[r²SCAN] MoSi2-type AlCr2, -1.6% biaxial strain in the (110) plane: average volume per atom = 12.1 Å^3/atom
[mBJ] Mg6ZnO7 [I4/mmm]: electron band mass = 0.53 m₀
[r²SCAN] LaAsO4 [I41/amd], on the lattice of LaVO4: calculated minimum vertical band gap = 4.826 eV
[vdW-DF3-opt2] ScLa3S6 [P3m1] (remark: doubtful): electron band mass = 0.93 m₀
[PET-OMat-S (machine-learned potential)] ordered Ga0.4Al0.2In0.4Sb [R3m]: average volume per atom = 32.6 Å^3/atom
[r²SCAN] Li2KSbSe2S2 [Fmm2]: formation energy per atom = -1.00 eV atom⁻¹
[TM] Ta3Mo3Sb2 [R32]: density of states within about 0.2 eV of the Fermi energy = 0.517 states/eV per atom
[CHGNet 0.3.0 (machine-learned potential)] β-magnesium silver antimonide, +1.5% biaxial strain in the (100) plane (remark: without LO-TO splitting): highest Γ-point phonon frequency = 108 cm-1
[r2SCAN+SOC] PbSnSe2 [P4/mmm], +1.6% biaxial strain in the (001) plane, other dimensions held: calculated band gap = 0.00 eV
[r²SCAN] NaBrF4 [I-4] (remark: doubtful): hole conductivity effective mass (directional harmonic mean) = 6.057 m₀
[HSE06] InPd4Lu [F-43m]: lowest zone-centre optic mode frequency (negative when imaginary) = -68.54 cm-1
[OFR2] MoCrNb [Imma]: average volume per atom = 15.2 Å^3/atom
[r²SCAN] Al2CuBa [R-3m], on the lattice of BaPtAl2: resistivity ρ at 300 K = 33.5 μΩ-cm
[PBEsol] GaPdBa [P-6m2]: bulk modulus = 52 GPa
[DD-r2SCANH] α-PbO2-type germanium dioxide, +1.8% shear strain between [001] and [010]: calculated minimum vertical band gap = 5.268 eV; vs measured: unstrained GeO2 (rutile, P42/mnm): band gap 4.68 eV
[HSE06] hexagonal yttrium disilicide, +1.2% shear strain between [0001] and [1-100] (remark: without LO-TO splitting): highest Γ-point phonon frequency = 419 cm-1
[r²SCAN] W2ZrN3 [R32]: average volume per atom = 10.8 Å^3/atom
[PBEsol] cadmium sulfate [Cmcm] (remark: without LO-TO splitting): highest Γ-point phonon frequency = 1178 cm-1
[HSE06] YLaP2 [P4/mmm]: formation energy per atom = -1.78 eV atom⁻¹
[r²SCAN] BiScS3 [R3c]: formation energy per atom = -1.30 eV atom⁻¹
[PBEsol] lutetium titanate [C2/m]: average ε∞ = 4.344, mean long-wavelength refractive index = 2.084
[r²SCAN] ordered Ga0.4Al0.6Sb [C2]: mean Sb-site bond distance (CN = 4) = 2.669 Å
[vdW-DF3-opt2] Nb3Au [Pm-3n]: density of states within about 0.2 eV of the Fermi energy = 1.421 states/eV per atom
[HSE06] SrNaSCl [R3m]: calculated band gap = 4.32 eV
[HSE06+D3] Lu2H2ClI3 [P3m1]: density = 6.541 g/cm3, mean NN distance = 2.603 Å, unit-cell edge length a = 3.853 Å, lattice parameter c = 15.17 Å, mean Lu-site bond distance (CN = 3) = 2.225 Å
[PBEsol] MgGeTeO6 [P312]: lowest zone-centre optic mode frequency (negative when imaginary) = 148.4 cm-1, average ε∞ = 3.788, mean long-wavelength refractive index = 1.946, optical birefringence (extraordinary minus ordinary) = -0.212
[PBEsol] PdPt3 [I4/mmm]: average volume per atom = 14.9 Å^3/atom
[PBEsol] Al3Ru2 [I4/mmm], -2% uniaxial strain along [100]: calculated band gap = 0.00 eV
[r²SCAN] SrCaO2 [R-3m], -4.5% biaxial strain in the (11-20) plane (remark: without LO-TO splitting): highest Γ-point phonon frequency = 493 cm-1
[TPSSh] CdCs2Te2 [Ibam], on the lattice of Fr2CdTe2: calculated band gap = 2.71 eV
[vdW-DF3-opt1] WRh [Pmma]: calculated band gap = 0.00 eV; vs measured: WRh (phase not stated): band gap 0 eV (a metal, no gap)
[GFN1-xTB (tight binding)] 2H-tungsten diselenide (remark: doubtful: it relaxed to a cell whose proportions differ from the given one's by over 8%): lowest zone-centre optic mode frequency (negative when imaginary) = 23.71 cm-1